At the DD-PBE0 on r²SCAN geometries level, an Zr atom dissolved interstitially in amorphous Si3N4 (charge +1, Fermi level at mid-gap, mean over cells' lowest sites) (remark: not checked against measurements; a learned potential made the glass; the guest binds to a flaw of the glass in some cells; an electronic state is unsure) shows a solution energy relative to a free zirconium atom of -5.73 eV. At the r2SCAN level, a Sn substitutional on Si (Sn_Si) in cubic Mo3Si (#223) (rich limits set by the pure elements or spontaneous vacancies, ignoring other compounds) (remark: not checked against measurements) shows a heat of solution of bulk tin at the Mo-rich limit of 0.41 eV and a heat of solution of bulk tin at the Si-rich limit of 1.74 eV. According to RPBE on r²SCAN geometries, Ta on Hf's site in HfC (Fm-3m) (rich limits set by the pure elements or spontaneous vacancies, ignoring other compounds) (remark: not checked against measurements) has a heat of solution of bulk tantalum at the Hf-rich limit of -0.55 eV and a heat of solution of bulk tantalum at the C-rich limit of -1.67 eV. According to r2SCAN, Mn on C's site in Mo2C (Pbcn) (rich limits set by the pure elements or spontaneous vacancies, ignoring other compounds) (remark: not checked against measurements) has a heat of solution of bulk manganese at the Mo-rich limit of 4.18 eV and a heat of solution of bulk manganese at the C-rich limit of 4.68 eV.